DFT results

Task: estimate the DFT-PBEsol result for cation-codoped polar orthorhombic HfO2 containing La (9.38% of cation sites) and V (9.38% of cation sites) (stress-free, one quasi-random Hf26La3V3O64 cell, uniform polarization reversal with oxygen crossing the cation planes, through Pbcm) (remark: the same calculation in r2SCAN+rVV10 missed its lab check; the polar phase is strongly distorted; real films switch at far lower fields).
Answer: intrinsic coercive field from the maximum slope of the switching path, forward 22.9 MV/cm and Ec (intrinsic, max. path slope, backward) 14.3 MV/cm

Task: estimate the r2SCAN ΔSCF on r2SCAN+rVV10 geometries result for an F atom (bonded to 3 Pd of the surface) of reacted NF3 (split into F2N (on Pd) and F (on Pd)) on adsorbate-free Pd (111) facet (coverage 0.95 per nm²) (remark: its lab check passed, but had no case like this; other products may be lower).
Answer: F 1s binding energy (referenced to the Fermi level, calibrated to one measured line) 682.01 eV

Task: estimate the PBEsol on HSE06 geometries result for a Si_Hf-W_Hf pair in m-HfO2 (charge 0, spin 1, about C1 symmetry, nucleus: Si with 4 O at 1.65 to 1.72 Å, part of the defect, 3.65 Å from the atom with the most spin) (remark: the isotropic part lacks core polarization).
Answer: Fermi-contact hyperfine coupling a for silicon-29 -17.6 MHz and ²⁹Si anisotropic hyperfine parameter b (with A∥ = a + 2b) -0.69 MHz

Task: estimate the DD-r2SCAN result for S on Si's site next to Sn on Si's site in diamond cubic Si (Fd-3m) (in its lowest form at each charge).
Answer: lowest principal elastic dipole moment at charge 0 (positive sign: defect expands the lattice) 3.4 eV, intermediate eigenvalue of the elastic dipole tensor in charge state 0 (positive for lattice expansion) 7.3 eV and P1 in the 0 charge state (elastic dipole principal values ordered P1 ≥ P2 ≥ P3, positive for dilatation of the crystal) 7.3 eV

Task: estimate the DFT-r2SCAN result for an O atom (bonded to 3 In and 1 Ga; to 2 In and 1 Ga without the defect; 3.04 Å from the defect) at an O vacancy holding one H (charge -1; as H on metal; the missing O was bonded to 2 In and 2 Zn; nearest metals Zn at 1.7 Å, Zn at 1.9 Å, In at 2.4 Å, Zn at 2.5 Å and Ga at 3.2 Å) in a-InGaZnO (In:Ga:Zn = 3:1:1) (remark: not checked against measurements; a learned potential made the glass; it may ionize in a larger cell; metals trap two of the electrons, and in HSE06 such forms are almost never as stable as charge +1; includes a lasting rearrangement of the glass; without the cell's charged background, about 0.2 eV higher per unit of positive charge; with the core hole its sign may differ).
Answer: O 1s binding energy shift in the initial-state approximation, relative to the O mean in the pristine film -0.12 eV and defect-induced initial-state shift in the O 1s binding energy of the same atom 0.09 eV

Q: What does DFT-r2SCAN give for O-site F in amorphous In-Zn mixed oxide ([In]:[Zn] = 1:5) (at an O site originally bonded to Zn at 1.96 Å, Zn at 1.98 Å, Zn at 2.00 Å, In at 2.23 Å) (remark: a learned potential made the glass; not checked against measurements; one site in one model)?
A: The Fermi level, counted upwards from the conduction band minimum, at which the ion takes two electrons and parts into a neutral O vacancy and a distant ion (charge +1) is 1.15 eV.

Q: What does LAK on r2SCAN geometries give for an O atom (bonded to 1 In and 2 Ga; 2.76 Å from the defect) at an O vacancy holding one H (charge +1; as H on metal; the missing O was bonded to 1 In, 2 Ga and 1 Zn; nearest metals Ga at 1.8 Å, In at 2.3 Å, Ga at 2.8 Å, Zn at 2.9 Å and Zn at 3.2 Å) in a-InGaZnO (In:Ga:Zn = 1:4:1) (remark: such values missed their lab check; a learned potential made the glass)?
A: The oxygen-17 quadrupolar coupling C_Q is -3.31 MHz.

Q: What does PBEsol on rescaled r2SCAN geometries give for an isolated 2.9 nm thick (110) slab of Mo (Im-3m, cubic) (13 atomic layers, with 7.1 F atoms/nm² adsorbed in an ordered layer on the top face) (remark: this method missed its lab check on elements' work functions)?
A: The electron work function W, mean of the top and bottom sides is 4.91 eV.